Q: What does r²SCAN give for the cadmium zirconium oxide CdZr3O in Cmcm (lattice parameters set to MgZr3O values)?
A: The mean NN distance is 2.427 Å and the average distance from the Cd site to its 11 nearest neighbors is 3.121 Å.

Q: What does GGA-PBEsol give for cobalt metaborate in C2/c (AFM ↑↓↑↓)?
A: The mean NN distance is 1.543 Å.

Task: estimate the r²SCAN result for Sr4GeSeBr2 in P2/m (lattice parameters set to Sr4GeSeI2 values).
Answer: mean NN distance 3.192 Å and average distance from the Br site to its 6 nearest neighbors 3.537 Å

Q: What does r²SCAN give for orthorhombic CsPbBr3 in Pnma (-1.5% biaxial strain in the (010) plane, other dimensions held)?
A: The mean NN distance is 3.102 Å, the shortest Pb–neighbor distance in the first coordination shell is 2.857 Å and the longest center-to-vertex distance in the Pb coordination polyhedron is 3.220 Å.

Q: What does r²SCAN give for HgSn3TeSe3 in Amm2 (lattice parameters set to PbSn3TeSe3 values)?
A: The mean NN distance is 2.931 Å and the average distance from the Hg site to its 6 nearest neighbors is 3.124 Å.

Task: estimate the r²SCAN result for the beryllium gold fluoride BeAu2F4 in I-42m (lattice parameters set to BeAg2F4 values).
Answer: mean NN distance 1.789 Å and average distance from the Au site to its 4 nearest neighbors 2.394 Å

Q: What does r²SCAN give for wurtzite InN in P63mc (+4.5% shear strain between [11-20] and [1-100])?
A: The mean NN distance is 2.158 Å, the shortest N–neighbor distance in the first coordination shell is 2.158 Å and the longest center-to-vertex distance in the N coordination polyhedron is 2.171 Å.

Q: What does r²SCAN give for orthorhombic lead(II) chloride (sheared by +1.5% between the [010] and [100] axes)?
A: The mean NN distance is 2.851 Å, the shortest Pb–neighbor distance in the first coordination shell is 2.830 Å and the longest center-to-vertex distance in the Pb coordination polyhedron is 3.135 Å.

Task: estimate the r2SCAN+D3(BJ) result for BiAsOS2 in P4/nmm (lattice parameters set to BiSbOS2 values).
Answer: mean NN distance 2.368 Å and mean first-shell distance at the As site 2.201 Å

Q: What does r²SCAN give for the yttrium scandium indium nitride Y6ScInN8 in P2/m (+1.6% [100] uniaxial strain, lateral dimensions fixed)?
A: The mean NN distance is 2.401 Å, the shortest Sc–neighbor distance in the first coordination shell is 2.339 Å and the longest center-to-vertex distance in the Sc coordination polyhedron is 2.386 Å.

Task: estimate the r²SCAN result for GeSi4C2 in R3m (+1.5% biaxial strain in the (0001) plane, other dimensions held).
Answer: mean NN distance 2.004 Å, shortest Ge–neighbor distance in the first coordination shell 2.079 Å and longest center-to-vertex distance in the Ge coordination polyhedron 2.445 Å

Task: estimate the r²SCAN result for the hafnium platinum nickel silicide Hf2PtNiSi2 in R3m (lattice parameters set to Ti2PtNiSi2 values).
Answer: mean NN distance 2.423 Å and mean first-shell distance at the Hf site 2.624 Å

Task: estimate the r²SCAN result for GeSi6C in Amm2 (+1.5% [001] uniaxial strain, lateral dimensions fixed).
Answer: mean NN distance 2.156 Å, shortest Ge–neighbor distance in the first coordination shell 2.304 Å and longest center-to-vertex distance in the Ge coordination polyhedron 2.377 Å

Q: What does r²SCAN give for Sn6SSe4Te in P3m1 (on the lattice of Ge6SSe4Te)?
A: The mean NN distance is 2.870 Å and the mean first-shell distance at the Sn site is 2.878 Å.

Q: What does HSE06+D3 give for C4H5N3O2 in P1 (+3% uniaxial strain along [100], other dimensions held)?
A: The mean NN distance is 1.170 Å, the shortest N–neighbor distance in the first coordination shell is 1.227 Å and the longest center-to-vertex distance in the N coordination polyhedron is 1.451 Å.

Task: estimate the r2SCAN+D3(BJ) result for TiSeHBr in R3m (lattice parameters set to HfSeHBr values).
Answer: mean NN distance 2.360 Å and average distance from the Ti site to its 3 nearest neighbors 2.051 Å

Q: What does r²SCAN give for W4Ru3Co intermetallic in I4/mmm (lattice parameters set to Ta4Ru3Co values)?
A: The mean NN distance is 2.612 Å and the average distance from the W site to its 14 nearest neighbors is 2.907 Å.

Task: estimate the GGA-PBEsol result for Ag2CuSn2 intermetallic in C2/m (lattice parameters set to Ag2CuAl2 values).
Answer: mean NN distance 2.652 Å and average distance from the Sn site to its 12 nearest neighbors 2.776 Å

Q: What does r²SCAN give for Zr2Ti4GeAs2 in Amm2 (+3% biaxial (001) strain at constant perpendicular cell length)?
A: The mean NN distance is 2.700 Å, the shortest Ge–neighbor distance in the first coordination shell is 2.558 Å and the longest center-to-vertex distance in the Ge coordination polyhedron is 3.056 Å.

Task: estimate the r2SCAN+rVV10 result for Ga2B2N3As in Imm2 (lattice parameters set to Al2B2N3As values).
Answer: mean NN distance 1.713 Å and average distance from the Ga site to its 3 nearest neighbors 1.824 Å

Task: estimate the r²SCAN result for Co2CuPtTi2Si6 in Pm (lattice parameters set to Co2CuPtNi2Si6 values).
Answer: mean NN distance 2.287 Å and average distance from the Ti site to its 8 nearest neighbors 2.624 Å

Task: estimate the r²SCAN result for CaCu2Ga in R-3m (on the lattice of CaCu2Al).
Answer: mean NN distance 2.563 Å and average distance from the Ga site to its 6 nearest neighbors 2.465 Å

Q: What does GGA-PBEsol give for Co4AgRu5 intermetallic in P4/mmm (+2% [100] uniaxial strain, lateral dimensions fixed)?
A: The mean NN distance is 2.533 Å, the shortest Ag–neighbor distance in the first coordination shell is 2.593 Å and the longest center-to-vertex distance in the Ag coordination polyhedron is 2.891 Å.

Task: estimate the r2SCAN+rVV10 result for PbGe3Se6 in Pm (sheared by +4.5% between the [100] and [010] axes).
Answer: mean NN distance 2.560 Å, shortest Se–neighbor distance in the first coordination shell 2.454 Å and longest center-to-vertex distance in the Se coordination polyhedron 3.541 Å

Q: What does r²SCAN give for LuNbO4 in P2/c (on the lattice of BiNbO4)?
A: The mean NN distance is 2.000 Å and the average distance from the Lu site to its 8 nearest neighbors is 2.466 Å.

Task: estimate the r²SCAN result for Sr2Zn3Ga4Pb in P-4m2 (+1.6% uniaxial strain along [110], other dimensions held).
Answer: mean NN distance 2.759 Å, shortest Sr–neighbor distance in the first coordination shell 3.373 Å and longest center-to-vertex distance in the Sr coordination polyhedron 3.992 Å

Q: What does r²SCAN give for Pt4Cu2Se3S3 in P3m1 (on the lattice of Pt4Ag2Se3S3)?
A: The mean NN distance is 2.437 Å and the average distance from the Cu site to its 6 nearest neighbors is 2.867 Å.

Q: What does r²SCAN give for MgZn3S2Te2 in R3m (lattice parameters set to CdZn3S2Te2 values)?
A: The mean NN distance is 2.467 Å and the average distance from the Mg site to its 4 nearest neighbors is 2.718 Å.

Q: What does GGA-PBEsol give for Ru4FeAl3 in P4/mmm (-2.25% uniaxial strain along [001], other dimensions held)?
A: The mean NN distance is 2.536 Å, the shortest Ru–neighbor distance in the first coordination shell is 2.530 Å and the longest center-to-vertex distance in the Ru coordination polyhedron is 2.953 Å.

Task: estimate the r²SCAN result for RuAu7 intermetallic in Fm-3m (lattice parameters set to RuIr7 values).
Answer: mean NN distance 2.718 Å and average distance from the Au site to its 12 nearest neighbors 2.718 Å

Task: estimate the r²SCAN result for the cobalt palladium arsenide CoPdAs in P4/nmm (lattice parameters set to CoCuAs values).
Answer: mean NN distance 2.292 Å and average distance from the Pd site to its 9 nearest neighbors 2.692 Å

Q: What does r²SCAN give for Al4B2As5Sb in P3m1 (lattice parameters set to Ga4B2As5Sb values)?
A: The mean NN distance is 2.296 Å and the average distance from the Al site to its 4 nearest neighbors is 2.446 Å.